Q: What does PET-MAD-S 1.6 (machine-learned potential) give for ordered Ga₀.₂₅In₀.₇₅P₀.₂₅As₀.₇₅ (#38)?
A: The volume is 26.3 Å³ per atom.

Experimentally, SiC (F-43m) has a band gap of 2.36 eV (3C, approximate).
Q: What does r2SCAN+rVV10 give for zinc-blende carborundum?
A: The calculated band gap is 1.69 eV.

Q: What does DFT (PBE) give for Be₃ZnO₄ (#38) (+2.25% strain applied along the [010] axis)?
A: The lowest optical phonon at the zone centre (negative if imaginary) is 118.2 cm⁻¹.

Task: estimate the EAM (force field) result for h-TiAl₂ (under biaxial strain of -3.6% in the (001) plane) (remark: without LO-TO splitting).
Answer: top optical phonon 407 cm⁻¹